Simulation summary

Formula  Case  Functional  Remark  Log10 of the reverse rate constant in s⁻¹ (250 °C)
bare TiN(100)  reaction Ru(EtCp)2 → C14H17Ru* + H* (by C-H scission, on the surface's metal atoms; Ru(EtCp)2 = bis(ethylcyclopentadienyl)ruthenium) at a full inhibitor layer of hexamethyldisilazane (bound by SiMe3(NHSiMe3) → Si2C6H18N* + ½ H2; 1.7 per nm²), less one molecule per cell,, 1.78 nm² cell, gas at 10 Pa  transition-state theory on optB88-vdW//r²SCAN+rVV10  not checked against measurements; from a constrained structure, not a true saddle; its electronic state is in doubt; other bonds change too; with estimated vibrations  12.7
bare (110) face of tungsten  reaction HfCl4 → HfCl3* + Cl* at a full inhibitor layer of ethanethiol (bound by EtSH → C2H5S* + ½ H2; 6.1 per nm²), 1.48 nm² cell, gas at 10 Pa  transition-state theory on r²SCAN+rVV10  not checked against measurements; a product has no bond to the surface, and might desorb; an unconfirmed saddle; other bonds change too; the inhibitors move aside, over an unknown barrier; with estimated vibrations  9.7